DFT results

Compound & Case & Method & Remark & ⁷¹Ga QCC (C_Q) [MHz] \\
\hline
amorphous oxide of In and Ga in the atomic ratio 1:5 & Ga atom (bonded to 5 O; to 4 O without the defect; 3.93 Å from the defect) at an O vacancy (charge +2; the missing O was bonded to 3 Ga; nearest metals Ga at 1.8 Å, Ga at 1.9 Å, Ga at 3.3 Å, Ga at 3.5 Å and Ga at 3.6 Å) & HSE06 on r²SCAN geometries & such values missed their lab check; a learned potential made the glass; includes a lasting rearrangement of the glass & 22.3 \\
amorphous Ga-Zn oxide (Ga:Zn = 5:1) & Ga atom (bonded to 4 O; 2.93 Å from the defect) at an O vacancy holding two H (charge +2; as one H on metal and a hydroxyl; the missing O was bonded to 3 Ga; nearest metals Ga at 1.9 Å, Ga at 2.0 Å, Ga at 2.1 Å, Zn at 3.0 Å and Ga at 3.1 Å) & HSE06 on r²SCAN geometries & such values missed their lab check; a learned potential made the glass & 23.4 \\
amorphous oxide of In and Ga in the atomic ratio 1:2 & Ga atom (bonded to 4 O; 3.70 Å from the defect) at an O vacancy (charge 0; the missing O was bonded to 3 Ga; nearest metals Ga at 1.4 Å, Ga at 1.6 Å, Ga at 2.3 Å, In at 3.2 Å and In at 3.7 Å) & LAK on r²SCAN geometries & such values missed their lab check; a learned potential made the glass; includes a lasting rearrangement of the glass & -16.1 \\
amorphous Ga-Zn oxide (Ga:Zn = 2:1) & Ga atom (bonded to 5 O; 4.00 Å from the defect) at interstitial H (charge -1; as a hydroxyl; nearest metals Zn at 2.3 Å, Ga at 2.4 Å, Ga at 2.5 Å, Zn at 2.6 Å and Ga at 3.3 Å) & HSE06 on r²SCAN geometries & such values missed their lab check; a learned potential made the glass; it may ionize in a larger cell; metals trap two of the electrons & 10.2 \\
amorphous Ga2O3 & Ga atom (bonded to 6 O at 1.95 to 2.13 Å), defect-free, quenched sample 8 & LAK on r²SCAN geometries & such values missed their lab check; a learned potential made the glass & 15.6 \\